Calculated properties

r2SCAN+rVV10 gives a surface O atom (bonded to 2 Sn, and to Si of the adsorbate; level with the adsorbate-free surface's top heavy atom) beside reacted SiMe3Cl (split into C3H9Si (on O) and Cl (on Sn)) on bare (110)-oriented surface of rutile-structured SnO<sub>2</sub> (adsorbed at a surface density of 0.78 × 10¹⁴ per cm²) (remark: other products may be lower) an interatomic distance between bonded O and Sn atoms of 2.12 Å and an O–Si(ads) bond length of 1.71 Å.